1. amorphous In-Ga-O with In:Ga = 2:1, In atom (bonded to 5 O at 2.03 to 2.30 Å), sample 3, generated by quenching, no defect introduced: LAK on r2SCAN geometries (remark: such values missed their lab check, which had only other elements; a learned potential made the glass) QCC C_Q for In-115 -354 MHz
2. amorphous mixed oxide of indium, gallium and zinc in the atomic proportions 3:2:1, In atom (bonded to 6 O; 3.47 Å from the defect) at an O vacancy with one H 6.8 Å away (charge +1; as H on metal; the missing O was bonded to 2 In, 1 Ga and 1 Zn; the metals nearest to the vacant site are Zn at 1.9 Å, In at 1.9 Å, Ga at 2.3 Å, In at 2.5 Å and In at 3.4 Å): r2SCAN meta-GGA (remark: such values missed their lab check, which had only other elements; a learned potential made the glass; includes a lasting rearrangement of the glass; the sign means little, as η is near 1) QCC C_Q for In-115 218 MHz, η_Q 0.93
3. amorphous In-Ga-O with In:Ga = 1:1, In atom (with a share of the trapped electrons; neighbours O at 2.14, 2.23 and 2.24 Å; nearest metal In at 2.93 Å; 2.0 Å from the defect) at an O vacancy with one H 3.7 Å away (charge -1; as H on metal; the missing O was bonded to 1 In and 2 Ga; the metals nearest to the vacant site are In at 1.5 Å, In at 2.0 Å, In at 2.4 Å, In at 3.3 Å and Ga at 3.3 Å): LAK on r2SCAN geometries (remark: such values missed their lab check, which had only other elements; a learned potential made the glass; it may ionize in a larger cell; metals trap two of the electrons, and in HSE06 such forms are almost never as stable as charge +1) QCC C_Q for In-115 -275 MHz, η_Q 0.23
4. amorphous In-Zn-O with In:Zn = 2:1, In atom (bonded to 6 O; 2.83 Å from the defect) at an O vacancy holding two H (charge +2; as one H on metal and a hydroxyl; the missing O was bonded to 4 In; nearest metals In at 2.1 Å, In at 2.3 Å, In at 2.3 Å, In at 2.7 Å and Zn at 3.7 Å): r2SCAN meta-GGA (remark: such values missed their lab check, which had only other elements; a learned potential made the glass) QCC C_Q for In-115 -210 MHz, η_Q 0.17
5. amorphous In-Ga-O with In:Ga = 3:1, In atom (bonded to 6 O; 3.93 Å from the defect) at an O vacancy (charge +2; the missing O was bonded to 3 In and 1 Ga; nearest metals In at 2.0 Å, In at 2.0 Å, Ga at 2.2 Å, In at 2.6 Å and Ga at 3.7 Å): LAK on r2SCAN geometries (remark: such values missed their lab check, which had only other elements; a learned potential made the glass) QCC C_Q for In-115 134 MHz
6. amorphous In-Zn-O with In:Zn = 1:2, In atom (bonded to 5 O at 2.08 to 2.30 Å), sample 4, generated by quenching, no defect introduced: r2SCAN with semicore states (remark: such values missed their lab check, which had only other elements; a learned potential made the glass) QCC C_Q for In-115 -168 MHz
7. amorphous In-Ga-Zn oxide (In:Ga:Zn = 2:1:3), In atom (bonded to 5 O; 3.78 Å from the defect) at interstitial H (charge -1; as H on metal; nearest metals Ga at 1.6 Å, In at 2.1 Å, In at 2.9 Å, Zn at 3.4 Å and Ga at 3.7 Å): LAK on r2SCAN geometries (remark: such values missed their lab check, which had only other elements; a learned potential made the glass; usually not the lowest form at this charge; includes a lasting rearrangement of the glass) QCC C_Q for In-115 82 MHz
8. amorphous-phase In₂O₃, In atom (bonded to 6 O; to 5 O without the defect; 2.83 Å from the defect) at interstitial H (charge -1; as a hydroxyl; nearest metals In at 2.5 Å, In at 2.6 Å, In at 2.8 Å, In at 2.8 Å and In at 3.0 Å): LAK on r2SCAN geometries (remark: such values missed their lab check, which had only other elements; a learned potential made the glass; it may ionize in a larger cell; metals trap two of the electrons, and in HSE06 such forms are almost never as stable as charge +1; includes a lasting rearrangement of the glass) QCC C_Q for In-115 307 MHz